dinickel silicide [Pnma], Si lattice sites left vacant at random, 36% of Si sites, equivalent to 12.0 per 100 total lattice sites, no thermal vibrations, isotropic average; LDA + Kubo-Greenwood on PBEsol geometries (remark: not checked against measurements; the lattice partly rebuilt itself on relaxing; not fully relaxed); electrical resistivity in the T → 0 limit 101 μΩ cm; residual resistivity per unit defect concentration 8.4 μΩ cm per % of sites